Simulation summary

When CrBe3 [Pm-3m] is calculated with r²SCAN, the density is 3.78 g/cm³, the energy above competing phases is 134 meV/atom, the cohesive energy is 3.80 eV/atom and the states at Fermi level is 0.23 per eV per atom.

We ran r2SCAN+rVV10 on MoSe [C2/m, #12] and found that its density is 7.27 g/cm³, its energy above competing phases is 58 meV/atom, its cohesive energy is 4.86 eV/atom and its states at Fermi level is 0.07 per eV per atom.

When SrLuAgTe3 [Cmcm, #63] is calculated with r2SCAN+rVV10, the density is 6.99 g/cm³, the energy above competing phases is 18 meV/atom and the cohesive energy is 4.22 eV/atom.

We ran r2SCAN+rVV10 on Ag3RuCl6 [P-31c, #163] and found that its density is 4.85 g/cm³, its energy above competing phases is 11 meV/atom and its cohesive energy is 3.13 eV/atom.